Computed values

compound & symmetry & case & method & remark & result \\
\hline
Al2Y & Fd-3m & 0.2 at.% excess Y & RPBE + transition-state theory with r²SCAN vibrations & the same calculation in r2SCAN missed its lab check on diffusion in compounds; a lower path may exist & activation energy for net-transport (non-tracer) diffusion of whole formula units at 300 °C 1.78 eV; log10 of the mass-transport (not tracer) diffusion coefficient of whole formula units in cm²/s at 100 °C -28.4; log10 of the mass-transport (not tracer) diffusion coefficient of whole formula units in cm²/s at 300 °C -20.0; log10 of the mass-transport (not tracer) diffusion coefficient of whole formula units in cm²/s at 400 °C -17.7 \\
bare TiN(100) surface & - & C atom (bonded to 2 H and 2 C) of intact adsorbed Si(nPr)Cl3, at a coverage of 0.86/nm² & RPBE ΔSCF on r²SCAN+rVV10 geometries & not checked against measurements; at best metastable, as a reacted form is lower; a bond of the surface opens; the hole is probably overscreened in this small cell & core-level C 1s binding-energy shift (relative to C bonded to 2 H and 2 C in gaseous Si(nPr)Cl3, after adding the adsorbate-free surface's work function) -2.49 eV \\
rock salt AlN with Sc on 25% of the cation sites & - & stress-free, one quasi-random Al36Sc12N48 cell & r2SCAN meta-GGA & the same calculation in r2SCAN+rVV10 missed its lab check & energy above the wurtzite phase 202.4 meV per formula unit \\
gas-phase dissociative ionization e⁻ + Ta(O)Me3 → TaMe3 + O⁺ + 2 e⁻ & - & - & CCSD(T)//ωB97X-D3(BJ) & not checked against measurements; a ground state's spin is unsure & E_th (thermochemical, 0 K) 22.22 eV \\
V_O near the a-HfO2/a-InGa3Zn2O8 interface & - & 6.3 Å into the amorphous InGa3Zn2O8 from interface 1, total charge +1, reaction: H in the O vacancy → the vacancy + H on a nearby anion & r²SCAN + transition-state theory with a kT/h prefactor & one path at one site in one model; not checked against measurements & log10(k_f/s⁻¹) with zero-point energy correction at 125 °C 0.2; log10(k_f/s⁻¹) with zero-point energy correction at 400 °C 5.6 \\
gaseous CrO2Br & - & name: bromodioxochromium & B2GP-PLYP-D3(BJ)//ωB97X-D3(BJ) & not checked against measurements; the double hybrid and the other functionals disagree; spin-contaminated; a ground state's spin is unsure & adiabatic ionisation energy 8.86 eV \\
the aqueous reaction H2O + Y(OH)2(OHf(OH)3)(H2O) → Hf(OH)4 + Y(OH)3(H2O) & - & undissociated molecules at 1 mol/L in pure water, no explicit solvent & LC-ωPBE-D3(BJ)/SMD//B3LYP-D4 & checked against only a few measurements & reaction Gibbs energy Δ_rG at 25 °C 10.7 kJ mol⁻¹ \\
clean W(110) & - & reaction Hf(OtBu)4 → C16H35HfO4* + H* (by C-H scission; Hf(OtBu)4 = tetrakis(tert-butoxo)hafnium) at a full inhibitor layer of bis(dimethylamino)dimethylsilane (bound by SiMe2(NMe2)2 → SiC4H12N* + C2H6N*; 1.3 per nm²), less one molecule per cell,, lateral cell area: 1.48 nm² & rev-vdW-DF2//r²SCAN+rVV10 & not checked against measurements; crowded by its periodic images & activation barrier from the adsorbed state 0.68 eV \\
interstitial O at the coincidence interface of Al-terminated θ-CuAl2(001) with Ti(0001) & - & one solute atom per 1.08 nm², matched at 3:15 surface cells, rotated by 15°, Ti strained by 0.1% and -3.6% & DFT (PBEsol) & the same calculation in r2SCAN missed its lab check; an idealized interface, with no sites tried inside the Ti; the partner has distorted; the interface was relaxed in a higher electronic state; the fracture surfaces are metastable; the conductor would break within itself first & Rice-Wang change in work of separation per solute atom, solute on the CuAl2 fracture surface (negative if embrittling) 0.70 eV \\
Langmuir–Hinshelwood step AlH3Cl* + MoO2Cl* → MoHO2Cl* + AlH2Cl* on Mo(110) & - & - & harmonic transition-state theory on r²SCAN+rVV10//rev-vdW-DF2 & the same calculation in rev-vdW-DF2 missed its lab check on barriers; a bond is so stretched that an adsorbate may be little more than its pieces; the barrier may be far too high, as the path may not begin at the reactant's lowest pose; the path may not begin at the reactant's pose; only an estimate, as no saddle converged & common logarithm of the rate constant of the forward reaction in s⁻¹ per site, at 200 °C and unit coverages 0.1; common logarithm of the rate constant of the forward reaction in s⁻¹ per site, at 300 °C and unit coverages 2.3; common logarithm of the rate constant of the forward reaction in s⁻¹ per site, at 400 °C and unit coverages 3.8 \\
gas-phase silylation reaction SiH3N(CH3)2 + SiH2Cl2 → SiH3SiHCl2 + HN(CH3)2 & - & - & transition-state theory with Eckart tunneling on ωB97M-V//ωB97X-D3(BJ) & not checked against measurements & log10 of the bimolecular rate constant in cm³/(molecule·s) at 100 °C (high-pressure limit) -34.2; log10 of the bimolecular rate constant in cm³/(molecule·s) at 200 °C (high-pressure limit) -30.1; log10 of the bimolecular rate constant in cm³/(molecule·s) at 300 °C (high-pressure limit) -27.4; log10 of the bimolecular rate constant in cm³/(molecule·s) at 400 °C (high-pressure limit) -25.6 \\
interstitial O in a stack of orthorhombic Hf0.5Zr0.5O2 between TiN(111) electrodes with 5.6 more O per nm² & - & 1.5 Å from the outermost electrode layer at interface 2, areal density 6.3×10¹³ cm⁻² & LAK & one site in one model; the defect moves or rebonds away from this site & Bader electron transfer from the defect to the electrode -0.64; Bader charge on O -1.37 e \\
WF6 on amorphous Si2N2O with 1.7 NH2/nm², 3.4 OH/nm² and 3.4 NH/nm² & - & molecular adsorbate, areal density 0.85 nm⁻² & r²SCAN+rVV10 & one small patch, and a learned potential made the glass; the surface is metastable, as it has a lower form; a bond of the surface opens & E_def(surface) 3.01 eV; deformation energy of the adsorbate 3.51 eV; interaction energy between the distorted adsorbate and distorted surface -7.83 eV; change in nonlocal dispersion energy on adsorption -0.37 eV \\
gas-phase reaction Al(CH3CH(CH3)O)(CH3)2 + SiH3NHSiH3 → Al(CH3CH(CH3)O)(N(SiH3)2)(CH3) + CH4 & - & second reactant: a molecular model of an imide bridge; surface modeled: silicon nitride & ωB97M-V//ωB97X-D3(BJ) & not checked against measurements & activation enthalpy at 298 K relative to the separated reactants on the singlet surface 17.9 kJ mol⁻¹ \\
SiGe (space group F-43m) doped with 3.7×10²⁰ cm⁻³ N occupying 1.56% of the Si sublattice & - & ordered alloy, neutral dopants in a periodic supercell, undoped r2SCAN lattice parameters, without SOC & TASK on r²SCAN geometries & not checked against measurements & doping-induced energy shift of the bottom level of the split CB edge manifold 0.014 eV; Bloch spectral weight of the lowest-lying level of the split CB edge 79 %; doping-induced energy shift of the second level from the bottom of the split CB edge manifold 0.122 eV; spectral weight carried by the second-lowest level arising from the conduction-band-edge splitting 14 % \\
amorphous ternary oxide containing gallium and zinc in a mole ratio of 1 to 2 & - & O atom (bonded to 1 Ga and 2 Zn at 1.82 to 1.90 Å), pristine, quenched model 2 & LAK on r²SCAN geometries & such values missed their lab check; a learned potential made the glass & C_Q(¹⁷O) 4.67 MHz \\
a-Al2O3 slab with 7.2 surface OH per nm² & - & isopropoxodimethylaluminium adsorbed on a full inhibitor layer of bis(dimethylamino)dimethylsilane (bound by SiMe2(NMe2)2 + H* → SiC4H12N* + C2H7N; 1.8 per nm²), lateral cell area: 1.11 nm² & transition-state theory on HSE06-D3(BJ)//r²SCAN+rVV10 & not checked against measurements; one patch of a glass that a learned potential made; the slab has a lower form; with estimated vibrations & Arrhenius E_des for intact molecular desorption at 250 °C 1.91 eV; log10 of the rate coefficient for molecular desorption in s⁻¹ at 150 °C -1.3; log10 of the rate coefficient for molecular desorption in s⁻¹ at 250 °C 3.1; log10 of the rate coefficient for molecular desorption in s⁻¹ at 350 °C 6.0 \\
wurtzite GaN with Sc on 16.7% of the cation sites, with the dopants confined to every second basal plane & - & stress-free, Ga40Sc8N48 cell, single domain & DFT (PBEsol) & not checked against measurements & stiffness coefficient C11 303 GPa; stiffness coefficient C12 129 GPa; stiffness coefficient C13 108 GPa; stiffness coefficient C33 305 GPa; stiffness coefficient C44 76 GPa \\
dissociation of adsorbed AlH(CH2CHCH2) into adsorbed Al(CH2CHCH2) and H on the Al/Rh-terminated RhAl(110) surface & - & - & optB88-vdW//rev-vdW-DF2 & this method puts whole depositions too far uphill & reaction energy with each species adsorbed separately -0.06 eV \\
CH3CHO adsorbed on the Ru(0001) surface & - & - & detailed balance with unit sticking on optB88-vdW//rev-vdW-DF2 & the same calculation in rev-vdW-DF2 missed its lab check on binding energies & log₁₀ of the desorption rate coefficient in s⁻¹ at 200 °C 5.5; log₁₀ of the desorption rate coefficient in s⁻¹ at 300 °C 7.6; log₁₀ of the desorption rate coefficient in s⁻¹ at 400 °C 9.1 \\
methylated a-SiO2 (SiOCH model) with 2.8 Si-CH3 and 1.4 OH per nm² & - & reaction Ru(cymene)(chd) → Ru(cymene)* + chd (Ru(cymene)(chd) = (1,3-cyclohexadiene)(p-cymene)ruthenium), at a gas pressure of 10 Pa, in a 1.45 nm² simulation cell & transition-state theory on optB88-vdW//r²SCAN+rVV10 & r2SCAN+rVV10 missed its lab check on sticking probabilities; a higher saddle may lie on the way; a lower path may exist; an upper limit; one patch of a glass that a learned potential made; the slab may have a lower form; with estimated vibrations & lg(r_net / s⁻¹) per site, competing pathways excluded, T = 150 °C -31.1; lg(r_net / s⁻¹) per site, competing pathways excluded, T = 250 °C -25.6; lg(r_net / s⁻¹) per site, competing pathways excluded, T = 350 °C -21.9; lg(r_net / s⁻¹) per site, competing pathways excluded, T = 450 °C -19.3 \\
NbIr & Pmma & - & r2SCAN meta-GGA & not checked against measurements; the lattice has imaginary phonons at 295 K in one or more functionals & ballistic-limit conductance per cross-sectional area, current crossing the (111) plane 0.996 ×10¹⁵ S/m²; ballistic conductance per area, mean over all planes 0.901 ×10¹⁵ S/m² \\
short-circuited Hf/wz-GaN/Hf heterostructure with all layers (0001)-oriented & - & 8 cation planes thick, hcp Hf strained to fit the film, single domain, at the interface that the polarization points away from & r²SCAN+rVV10 & not checked against measurements; an interface reacted & d(outermost film cations–first electrode plane) 2.13 Å; first-layer buckling of the electrode 0.00 Å; σ_Bader (electrode half next to the interface) 27.60 e/nm²; average Bader charge per N atom in the film's outermost N layer -1.91 e; maximum protrusion of film nitrogen beyond the film's outermost cations 3.39 Å \\
Ni2Al3 & P-3m1 & interstitial C, most stable site, C next to 1 Ni and 4 Al, C taken from CH4 with release of H2 & r2SCAN meta-GGA & not checked against measurements & solution energy without ZPE correction 4.25 eV; heat of solution with zero-point correction 3.68 eV \\